First-principles data

With r²SCAN+rVV10, we obtain for Ga5O6N (space group C2/m) (gap: G0W0, wavelength: 589, thickness: 500) a theoretical Kane energy of the transition across the least direct gap of 1.36 eV.